## alpha-Ga2O3, Zn interstitial (Zn_{i}), charge +2, no free-carrier scattering, averaged over directions
HSE06 (partly with r2SCAN force constants) + T-matrix and Boltzmann transport results
remark: the same calculation in r2SCAN missed its lab check on dopants that give free carriers; the defect's scattering is probably a little low
lattice thermal conductivity at 300 K (1e17 defects/cm³): 14.7 W/(m K)
lattice thermal conductivity at 300 K (1e18 defects/cm³): 14.6 W/(m K)
lattice thermal conductivity at 300 K (1e19 defects/cm³): 14.3 W/(m K)
lattice thermal conductivity at 300 K (1e20 defects/cm³): 11.9 W/(m K)
lattice thermal conductivity at 300 K (1e21 defects/cm³): 6.67 W/(m K)

## beta-SiC, Pb-for-C substitution (PbC), charge +3, 3 unpaired electrons, no free-carrier scattering
PBEsol (partly with r2SCAN force constants) + T-matrix and Boltzmann transport results
remark: the same calculation in r2SCAN missed its lab check on dopants that give free carriers; the defect's scattering is probably a little low; leaves out scattering by the defect's spin or reorientation; rough, as it's largely extrapolated to long waves; from a small supercell, whose images affect the defect strongly
lattice thermal conductivity at 300 K (1e21 defects/cm³): 31.8 W/(m K)